First-principles data

* IGZO (space group P2/m), N(O)–V(In) center, cation-ordered supercell, global-minimum configuration found per charge state: r²SCAN (remark: not checked against measurements) relaxation volume of the defect with charge 0 5.8 Å3
* monoclinic HfO2 (space group P21/c), interstitial N, in its lowest form at each charge: DD-r2SCAN (remark: not checked against measurements) relaxation volume for q = +2, E_F at the VBM 3.7 Å3, relaxation volume in charge state +2 with the Fermi level at the conduction band minimum 6.2 Å3
* 3C-silicon carbide, P(Si)–V(C) center, energetically preferred configuration in each charge state: DD-r2SCAN (remark: not checked against measurements) relaxation volume for q = +2, E_F at the VBM -1.5 Å3, relaxation volume in charge state +2 with the Fermi level at the conduction band minimum -2.1 Å3, dE_f/dε_∥ ((001) biaxial strain, tension positive, charge state +2, E_F = E_VBM) 30 meV/%, strain derivative of the defect formation energy for uniaxial stress along [110] (tensile strain positive), charge state +2, E_F at the VBM, minimum over defect orientations -30 meV/%, formation energy change per unit tensile strain under [110] uniaxial stress, highest value over orientations, q = +2, E_F at the valence band maximum 62 meV/%